Simulation summary

Calculations on the Ag<sub>Pd</sub> defect in Al<sub>2</sub>PdPtZr<sub>2</sub> (space group P-6m2) (substituted fraction x = 1/6) with DFT (r2SCAN) (remark: doubtful) yield a substitution energy E<sub>sub</sub> of 1.32 eV. With hybrid DFT (HSE06), we obtain for AuRbS<sub>2</sub> (space group P4/mbm) a theoretical minimum direct energy gap of 2.645 eV. Calculations on the S<sub>Te</sub> defect in Pd<sub>5</sub>ScTe (space group P4/mmm) (substituted fraction x = 1/4) with PBEsol+DMFT yield a largest lasting magnetic moment of any d shell in the paramagnetic regime of 0.029 μB and a maximum short-time (τ = 0) d-shell moment of 0.688 μB. With DFT-PBEsol, we obtain for the (001) surface of Zr2Nb2C3 (space group C2/m) (10.7 Å film) a work function of 3.63 eV. Calculations on a (100) slab of ZnLaSi (space group I-4m2) (8.5-Å-thick slab) with DFT (LDA) (remark: doubtful: it includes the strain energy of another functional's geometry) yield a surface energy σ of 1.44 J/m^2. Calculations on pyrite-type SiN<sub>2</sub> with LC-ωPBE yield a theoretical largest gap near E<sub>F</sub> of 12.45 eV and a theoretical highest occupied to lowest unoccupied eigenvalue gap of 12.45 eV. Calculations on the Ni<sub>Ru</sub> defect in Ru<sub>2</sub>LaBaGe<sub>2</sub> (space group P4mm) (substituted fraction x = 1/8) with DFT-PBEsol yield a substitution energy E<sub>sub</sub> of 0.07 eV. With DFT (LDA), we obtain for Ti2VC3 (space group I4/mmm) a density of states within about 0.2 eV of the Fermi energy of 0.370 states/eV per atom. With DFT-PBEsol, we obtain for CuCo<sub>8</sub> (space group I4/mmm) an atomic volume of 10.5 Å3/atom. With r2SCAN+SOC, we obtain for the Au<sub>Sc</sub> defect (8-fold site) in Sc<sub>5</sub>Ge<sub>3</sub> (space group P6<sub>3</sub>/mcm) (substituted fraction x = 1/20) (remark: doubtful: it includes the strain energy of another functional's geometry) a substitution energy E<sub>sub</sub> of 1.60 eV. With MACE-MPA-0 (machine-learned potential), we obtain for Zr<sub>4</sub>HfC<sub>4</sub>N (space group I4/mmm) a lowest Γ-point phonon frequency excluding acoustic modes (imaginary reported as negative) of 107.4 cm^-1. Calculations on a neutral Sn interstitial in 2H-SnS2 (space group P-3m1) (27-atom cell, S-rich) with SevenNet-0+D3(BJ) (machine-learned potential) yield an E<sub>f</sub> of 1.78 eV. Calculations on a (11-20) slab of Zn<sub>4</sub>MgS<sub>4</sub>Te (space group R3m) (7.9-Å-thick slab) with DFT (r2SCAN) yield a surface energy σ of 0.38 J/m^2. With DFT-PBEsol, we obtain for Ba2SrB2O6 (space group C2/m) a heat of formation of -2.89 eV/atom. With DFT (r2SCAN), we obtain for the Sn<sub>Mg</sub> defect in hcp magnesium (substituted fraction x = 1/36) a ⟨d⟩ from the doped site to its 12 NNs of 3.175 Å and a change in cell volume per atom of 0.116 %. With GAM, we obtain for the neutral V<sub>Pt</sub> defect (4-fold site) in Ga<sub>4</sub>Pt<sub>3</sub>RhCa<sub>2</sub> (space group P-4m2) (30-atom supercell, elemental reference states) (remark: doubtful: it includes the strain energy of another functional's geometry) an E<sub>f</sub> of 1.53 eV. With BEEF-vdW, we obtain for ScPtZn (space group P-62m) an atomic volume of 17.9 Å3/atom. Calculations on FePd6Zn5 (space group C2/m) with PBEsol+DMFT yield a largest lasting magnetic moment of any d shell in the paramagnetic regime of 2.744 μB and a maximum short-time (τ = 0) d-shell moment of 2.847 μB. Calculations on the N<sub>O</sub> defect (site 2 of 3) in Sn<sub>3</sub>CdMg<sub>2</sub>O<sub>6</sub> (space group P1) (substituted fraction x = 1/12) with rVV10 (remark: doubtful: it relaxed to a cell whose proportions differ from the given one's by over 8%) yield a net spin magnetisation per cell of 0.908 μB and a largest single-site spin moment (m<sub>max</sub>) of 0.279 μB. Calculations on a (001)-oriented slab of PtNi (thickness ≈ 8 Å) with DFT-PBEsol yield a work function of 5.47 eV. Calculations on the Pd<sub>Si</sub> defect (9-fold site) in pentaniobium trisilicide (space group Fmmm) (substituted fraction x = 1/12) with DFT-PBEsol yield a density of states within about 0.4 eV of the Fermi energy of 0.429 states/eV per atom. Calculations on the Na<sub>Ti</sub> defect (6-fold site) in epsilon-titanium monoxide (substituted fraction x = 1/18) with DFT-PBEsol yield a density of states within about 0.4 eV of the Fermi energy of 0.219 states/eV per atom. Calculations on NbTa<sub>3</sub>P<sub>8</sub> (space group P1) with M06-SX (remark: doubtful: it includes the strain energy of another functional's geometry) yield a mixing enthalpy with respect to C2/m NbP<sub>2</sub> and C2/m TaP<sub>2</sub> of -0.212 meV atom⁻¹. With r2SCAN+D3(BJ), we obtain for Sc<sub>3</sub>Y<sub>5</sub>C<sub>2</sub>N<sub>2</sub>S<sub>4</sub> (space group Cm) a theoretical energy gap of 0.00 eV. Calculations on the (001) surface of ZrBi (space group P213) (11.5 Å film) with DFT-PBEsol yield a theoretical energy gap of 0.00 eV. With MACE-MPA-0 (machine-learned potential), we obtain for Zn<sub>3</sub>Ca<sub>4</sub> (space group Fmmm) an atomic volume of 28.1 Å3/atom. With DFT (r2SCAN), we obtain for Au substituting for Zn in Hf2PdZnGe2 (space group Pmc21) (1 in 4) a lattice parameter a of 3.957 Å, a b of 7.746 Å, a lattice parameter c of 6.605 Å, a ⟨d⟩ from the doped site to its 4 NNs of 2.607 Å and a change in cell volume per atom of 0.771 %. With r2SCAN+D3(BJ), we obtain for Ti<sub>2</sub>PS<sub>2</sub> (space group R-3m) a lattice parameter a of 3.435 Å, a lattice parameter c of 25.71 Å, a theoretical density of 3.618 g cm⁻³, an average distance from each atom to its closest neighbor of 2.428 Å and a mean interlayer spacing ⟨d⟩ of 8.570 Å. With OFR2, we obtain for the In<sub>Zn</sub> defect (site 1 of 2) in Zn<sub>4</sub>LaMg<sub>8</sub> (space group I4/mmm) (substituted fraction x = 1/16) (remark: doubtful) a density of states within about 0.4 eV of the Fermi energy of 0.326 states/eV per atom. Calculations on SnSi<sub>3</sub>C (space group R3m) with PET-OMat-S (machine-learned potential) (remark: without LO-TO splitting) yield a top zone-centre optical mode of 730 cm^-1. With vdW-DF2, we obtain for InCoSc<sub>2</sub> (space group P4/mmm) a density of states within about 0.2 eV of the Fermi energy of 0.499 states/eV per atom, a Fermi velocity averaged over the Fermi surface of 3.788 10⁵ m/s, a spin polarization near the Fermi level of 5.91 % and a largest single-site spin moment (m<sub>max</sub>) of 0.921 μB. Calculations on Cu<sub>8</sub>TeSe<sub>3</sub>S<sub>4</sub> (space group P1) with hybrid DFT (HSE06) yield a density of states within about 0.4 eV of the Fermi energy of 0.079 states/eV per atom.